According to PBE+D3(BJ), cadmium zinc chloride (CdZnCl4) (space group C2/m) has a heat of formation of -1.18 eV atom⁻¹.
At the PBE+D3(BJ) level, beta-magnesium dichloride shows a heat of formation of -2.00 eV atom⁻¹. Measurements on MgCl2 (R-3m) find a formation enthalpy of -641.32 kJ/mol (298.15 K).
At the PET-OMat-S+D3(BJ) (machine-learned potential) level, CdSnS2 (space group R3m) shows a heat of formation of -0.39 eV atom⁻¹.
At the DFT (PBEsol) level, HfZrC2 (space group P4/mmm) (remark: doubtful: it includes the strain energy of another functional's geometry) shows a heat of formation of -0.97 eV atom⁻¹.
According to DFT-LDA, Au2AgSn (space group P-6m2) has a heat of formation of -0.01 eV atom⁻¹.
At the r2SCAN meta-GGA level, zirconium titanate (space group Pmma) shows a heat of formation of -3.49 eV atom⁻¹. As measured, ZrTiO4 (Pbcn) has a formation enthalpy of -2024.1 kJ/mol, or -3.4964 eV/atom (298 K).
According to r2SCAN+rVV10, LaYRh6B2 (space group P4/mmm) has a heat of formation of -0.77 eV atom⁻¹.
According to vdW-DF-cx, intermetallic Mo2WSn6 (space group C222) (remark: doubtful: it includes the strain energy of another functional's geometry) has a heat of formation of 0.30 eV atom⁻¹.
According to DFT (PBE), WMoGe2Si2 (space group Amm2) has a heat of formation of -0.20 eV atom⁻¹.
According to PET-OMat-S (machine-learned potential), Zn5S4Se (space group R3m) has a heat of formation of -0.79 eV atom⁻¹.
According to DFT (PBEsol), Ti4HfRuC2N4 (space group C2) (remark: doubtful: it relaxed to a cell whose proportions differ from the given one's by over 8%) has a heat of formation of -1.26 eV atom⁻¹.
At the PET-OMat-S (machine-learned potential) level, sodium copper arsenide (NaCuAs) (space group P6_3/mmc) shows a heat of formation of -0.20 eV atom⁻¹.
At the rev-vdW-DF2 level, AgPb4O4Cl (space group P4/n) shows a heat of formation of -1.12 eV atom⁻¹.
At the DFT (PBE) level, intermetallic Ti2CoAl3 (space group P4mm) (remark: doubtful: it includes the strain energy of another functional's geometry) shows a heat of formation of -0.30 eV atom⁻¹.
At the DFT (PBEsol) level, Mg2InGa3O8 (space group R-3m) (remark: doubtful: it includes the strain energy of another functional's geometry) shows a heat of formation of -2.16 eV atom⁻¹.
At the PET-OMAD-S (machine-learned potential) level, K10Au2AsP3 (space group P3m1) shows a heat of formation of -0.39 eV atom⁻¹.